Simulation summary

Task: estimate the PBEsol on HSE06 geometries result for Hf on La's site next to Hf on La's site in hexagonal La2O3 [P-3m1] (charge +1, spin 1/2, about C1 symmetry, nucleus: La with 7 O at 2.38 to 2.73 Å, 3.99 Å from the atom with the most spin) (remark: this charge is never the stable one; the isotropic part lacks core polarization).
Answer: A_iso(¹³⁹La) 23.7 MHz and b(¹³⁹La) (A∥ = a_iso + 2b) -0.47 MHz